First-principles data

formula; space group; functional; remark; net magnetic moment μ [μ_B/atom]
Fe5Ga2Si; I4/mmm; r²SCAN; -; 0.0
Ba3Sr4Gd3Lu3NiTe12; R3; r²SCAN; the magnetic order is undecided; 0.3
CuPdO2; Pmmm; r²SCAN; -; 0.0
LuOCl; P4/nmm; rev-vdW-DF2; -; 0.0
Zn4CO; R3m; r²SCAN; -; 0.0
CuCdO2; I4_1/amd; r²SCAN+U; -; 0.0
NiSe; P4_2/mmc; r²SCAN; -; 0.0
YRh3In2; P-3m1; r²SCAN; -; 0.0
YAuF6; Pna2_1; r²SCAN; -; 0.0
Pt2ScInTe5; P-1; r²SCAN+rVV10; -; 0.0
YInHfTe5; Pnma; r²SCAN+rVV10; -; 0.0
V2RuSi6; Cccm; r²SCAN; -; 0.0
SrMn2Ge; I4/mmm; r²SCAN; -; 0.5
Nb3Ru; P4/mmm; r²SCAN; -; 0.0
InAlO; P2_1/m; r²SCAN; -; 0.0
Ba3RuO5; P4/mmm; r²SCAN; -; 0.0
CuBeO2; P-4m2; r²SCAN+U; -; 0.0
ordered Zr0.5Ti0.5Mn2; R3m; r²SCAN; -; 0.7
MnWO4(SeO3); P2_1/c; r²SCAN+U+rVV10; -; 0.0
Li4FeNbSi2O9(O2); Pm; r²SCAN; -; 0.0
Pt2WO5; Pmma; r²SCAN; -; 0.0
ordered Ta0.5Nb0.5O2; Pc; r²SCAN; -; 0.0
Hf3Se4; Pnnm; r²SCAN+rVV10; -; 0.0
ScHfGe2N5; Pnma; r²SCAN; -; 0.0
CoFeSc2AlO7; P6_3mc; r²SCAN+U; -; 0.0
TiNbNi2; P3m1; r²SCAN; the magnetic order is undecided; 0.4
Mn6FeIr3Ga2; I-4m2; r²SCAN; -; 0.2
In3WO6; P2/c; r²SCAN; the magnetic order is undecided; 0.1
Ca3SnO4; C2/m; r²SCAN; -; 0.0
Sc2TaOs5B2; P4/mbm; r²SCAN; -; 0.0
Ir2O5; C2/c; r²SCAN+rVV10; -; 0.0
Sr2PtI2; P-3m1; r²SCAN+rVV10; -; 0.0